DFT results

With rev-vdW-DF2, we obtain for the band of the bend of OH bonded to Al and Hf (the higher in wavenumber of 2 such; one mode per cell) at the reacting site after the step O-H* + AlMe3 → O-AlMe2* + CH4 on hydroxylated m-HfO2(-111) with 2.3 terminal and 2.3 bridging OH groups per nm² (1.3 nm² cell) (remark: not checked against measurements; the product may have lower forms) an infrared intensity (per cell, field normal to the surface) of 72 km/mol.
With r²SCAN ΔSCF, we obtain for an O atom (bonded to 1 Nb at 1.80 Å and 1 Ru at 2.05 Å with an angle of 98°; bonded to the added Nb; 2.1 Å into the amorphous SiO2 from the electrode's outer plane) at Nb on Si's site (2.5 Å into the amorphous SiO2 from the electrode's outer plane) in a stack of amorphous SiO2 capacitor with Ru(0001) electrodes and 1.1 excess O atoms per nm² (remark: atoms' shifts narrowly missed their lab check; one small model of the interface; the oxide's binding energies are probably too high) a core-level O 1s binding energy (from the Fermi level, calibrated to one measured line) of 530.02 eV.
Calculations on an extra oxygen atom in an interstitial position near the SiO2/SiC(11-20) boundary (4H polytype) (7.4 Å into the 4H-SiC from interface 2, bonded to 1 C + 2 Si at charge +2, bonded to 4 Si at charge -2, Fermi level at the VBM of 4H-SiC, against O2 molecules) with HISS (remark: one site in one model; not checked against measurements) yield a formation energy (charge +2) of 0.52 eV, a formation energy (charge +1) of 0.27 eV, a formation energy (charge 0) of 0.91 eV and a formation energy (charge -1) of 4.95 eV.
With r²SCAN molecular dynamics, we obtain for a primary In recoil in ordered In0.5Ga0.5As (CuAu-ordered zinc blende structure, bonded to 4 As, 144-atom cell at 0 K, kicked about 3° off [100], 56° from pointing at a bonded neighbour, on a line that passes 1.9 Å from the As atom 4.5 Å ahead) a farthest excursion of the struck atom (after a recoil of 6.91 eV) of 2.77 Å, a farthest excursion of the struck atom (after a recoil of 8.29 eV) of 3.14 Å, a farthest excursion of the struck atom (after a recoil of 9.95 eV) of 3.44 Å, a farthest excursion of the struck atom (after a recoil of 11.9 eV) of 3.69 Å, a farthest excursion of the struck atom (after a recoil of 14.3 eV) of 3.90 Å and a farthest excursion of the struck atom (after a recoil of 17.2 eV) of 4.08 Å.
Calculations on the In-Al pair (In_{Si}–Al_{Si}) in diamond cubic silicon (Fd-3m, #227) (net spin 0 μB at charge 0 and 1 μB at charge -1) with HSE06 hybrid DFT (remark: such barriers missed their lab check, and real ones can be far lower) yield a Marcus capture barrier (electron capture at charge 0) of 0.09 eV and a Marcus capture barrier (hole capture at charge -1) of 0.19 eV.
Calculations on the aqueous cleavage of the Si-Sb bond of SiF3-SbH2 (a cluster model of antimony-doped silicon) by OH⁻ (3 further explicit waters, etchant at 1 mol/L, associative path) with PBE0-D3(BJ)/SMD//B3LYP-D4 (remark: this method missed its lab check) yield a Gibbs energy of the product complex relative to the separated reactants (25 °C) of -126.3 kJ/mol.
Calculations on an In atom (bonded to 5 O; 2.48 Å from the defect) at interstitial H (charge -1; as a hydroxyl; nearest metals In at 2.5 Å, In at 2.5 Å, Zn at 2.5 Å, In at 2.8 Å and In at 3.0 Å) in amorphous oxide with a metal composition of In:Ga:Zn = 4:1:1 with HSE06 on r²SCAN geometries (remark: such values missed their lab check, which had only other elements; a learned potential made the glass; metals trap two of the electrons, and in HSE06 such forms are almost never as stable as charge +1; includes a lasting rearrangement of the glass; the sign means little, as η is near 1) yield a quadrupole coupling C_Q of ¹¹⁵In of 220 MHz.
Calculations on the Zr-Ti pair (Zr_{Al}–Ti_{Al}) in wurtzite aluminum nitride (P63mc, #186) (charge -1, spin 1/2, about Cs symmetry, nucleus: Al with 4 N at 1.85 to 1.91 Å, 4.08 Å from the atom with the most spin, mean of 2 alike) with DD-PBE0 on HSE06 geometries (remark: the ground state is unsure; the isotropic part lacks core polarization) yield an isotropic ²⁷Al hyperfine coupling a of -9.59 MHz and an axial ²⁷Al hyperfine coupling b (A∥ = a + 2b) of 1.44 MHz.